crystal	space group	experiment	method	remark	incompressibility [GPa]
CaZrSi2	Amm2	-	GGA-PBE	-	87
MoGeSi	I4mm	-	PET-OMat-S (machine-learned potential)	-	175
ordered MgSi$_{0.5}$Ge$_{0.5}$O$_3$	R3, No. 146	-	SevenNet-0 (machine-learned potential)	-	176
ordered Sc$_{0.8}$In$_{0.2}$N	C2/m, No. 12	-	PET-OMAD-S (machine-learned potential)	-	195
Ge3Sn3Si2	Cm	-	SevenNet-l3i5 (machine-learned potential)	-	59
ordered Al$_{0.75}$Ga$_{0.25}$As	Pm$\bar{3}$m, No. 221	-	GGA-PBEsol	-	87
SnSi$_5$C$_6$	P3m1, No. 156	-	SevenNet-l3i5+D3(BJ) (machine-learned potential)	-	215
Al$_3$BAs$_4$	P$\bar{4}$3m, No. 215	-	GGA-PBE	-	77
Al	I4/mmm	Al (Fm-3m): bulk modulus = 77 GPa (polycrystal, rolled)	GGA-PBE	-	78
ordered Ba$_{0.5}$Sr$_{0.5}$ZrO$_3$	Pmn2$_1$, No. 31	-	SevenNet-l3i5 (machine-learned potential)	-	143
ordered AlTe$_{0.25}$S$_{0.25}$Se$_{0.5}$	P3m1, No. 156	-	r2SCAN+D4	-	28
NbWTi₂O₈	#8	-	PET-MAD-S 1.6 (machine-learned potential)	-	160
TaCo$_2$Al	P4/mmm, No. 123	-	GGA-PBEsol	-	217
ordered Ga$_{0.75}$Al$_{0.25}$N	C2/m, No. 12	-	GGA-PBE	-	221
La3YO4I4	I4mm	-	SevenNet-l3i5+D3(BJ) (machine-learned potential)	-	31
Sn3PtSe2S6	R-3m	-	PET-OMat-S (machine-learned potential)	-	39
Fe$_2$PtNi	Pmmm, No. 47	-	EAM (force field)	-	167
ordered Ba$_{1.5}$Sr$_{0.5}$In$_2$O$_5$	P1, No. 1	-	SevenNet-0 (machine-learned potential)	-	93
ordered PbS$_{0.25}$Se$_{0.25}$Te$_{0.5}$	R3m, No. 160	-	SevenNet-l3i5 (machine-learned potential)	-	43
ordered In$_{0.5}$Al$_{0.5}$P	Cm, No. 8	-	PET-MAD-S 1.6 (machine-learned potential)	-	71
barium metaplumbate (BaPbO$_3$)	Imma, No. 74	-	SevenNet-0 (machine-learned potential)	-	93
Th$_4$O$_4$Se$_3$S	I4mm, No. 107	-	SevenNet-0 (machine-learned potential)	-	112
TiW$_3$Cu$_4$	I4mm, No. 107	-	PET-MAD-S 1.6 (machine-learned potential)	-	178
ordered Al$_{0.75}$In$_{0.25}$N	P$\bar{4}$3m, No. 215	-	GGA-PBE	-	173
RuCoNiPt2Al5	Amm2	-	PET-OMat-S (machine-learned potential)	-	177
CuIr3	Pm-3m	-	PET-OMat-S (machine-learned potential)	-	256
ordered Cs$_{0.75}$K$_{0.125}$Rb$_{0.125}$Br$_{0.5}$I$_{0.5}$	C2/m, No. 12	-	SevenNet-0+D3(BJ) (machine-learned potential)	doubtful: it relaxed to a cell whose proportions differ from the given one's by over 8%	16
CoIr	P4/mmm, No. 123	-	GGA-PBEsol	-	320
AgGaSeTe	P3m1, No. 156	-	PET-OMAD-S (machine-learned potential)	-	66
Hg$_2$ZnSTe$_2$	Imm2, No. 44	-	SevenNet-0 (machine-learned potential)	-	39
WMo$_2$Si$_6$	C222, No. 21	-	GGA-PBE	-	211
CoPt	Pmma	-	GGA-PBEsol	-	245